DFT results

YNiMnZn (space group No. 160) by vdW-DF-C09 → density of states within about 0.2 eV of the Fermi energy 0.690 states/eV per atom, Fermi-surface average of vF 2.800 10⁵ m/s, spin polarisation in the vicinity of the Fermi level -22.56 %, maximum local spin moment 3.126 μB
Hf2GaSi3 (space group R-3m), on the lattice of Hf2GaAl3 by MS2 → density of states within about 0.2 eV of the Fermi energy 0.566 states/eV per atom
Ti2Os (space group No. 164) by r²SCAN+SOC → density of states within about 0.2 eV of the Fermi energy 0.504 states/eV per atom, maximum local spin moment 1.180 μB, maximum absolute site-resolved orbital moment m_orb 0.032 μB
Mn3Cu (space group Pm-3m) by optB88-vdW → density of states within about 0.2 eV of the Fermi energy 1.482 states/eV per atom, Fermi-surface average of vF 2.431 10⁵ m/s, spin polarisation in the vicinity of the Fermi level 29.60 %, maximum local spin moment 0.381 μB
CaNiSi2 (space group No. 194) by DFT-PBEsol → density of states within about 0.2 eV of the Fermi energy 0.322 states/eV per atom, Voigt–Reuss–Hill shear modulus 56.26 GPa, Young's modulus (Voigt–Reuss–Hill average) 139.5 GPa, elastic stiffness c11 210.3 GPa, elastic stiffness c12 98.03 GPa, elastic stiffness c13 39.07 GPa
GeSiCSn (space group No. 156) by DFT (LDA) → density of states within about 0.2 eV of the Fermi energy 0.058 states/eV per atom
ScTa5 (space group No. 189) by OFR2 → density of states within about 0.2 eV of the Fermi energy 1.195 states/eV per atom
Zr3Ti3Sn2P (space group P-62m) by hybrid DFT (HSE06) → density of states within about 0.2 eV of the Fermi energy 0.243 states/eV per atom